orthorhombic Sc$_{2}$S$_{2}$Te in #71, (010) face, thickness t = 12.6 Å / DFT (PBEsol) / CBM depth below vacuum 4.41 eV
rhombohedral TiNb$_{3}$C$_{2}$N$_{2}$ in #160, selenium substituting for carbon (SeC) (next to 3 Nb and 3 Ti), sublattice concentration 1/8 / DFT (LDA) / DOS near E$_{F}$ (about ±0.4 eV) 0.401 states/eV per atom